First-principles data

At the r2SCAN+rVV10 level, the reaction [O]* + Mo(CO)6 → [O]Mo(CO)5* + CO at a full inhibitor layer of butanoic acid (bound by nPrCOOH → C4H7O* + O* + ½ H2; 3.9 per nm²) on bare Mo(110) slab (slab cell with a surface area of 1.54 nm²) (remark: not checked against measurements) shows a ΔE, separated reactants → adsorbed products of 0.60 eV.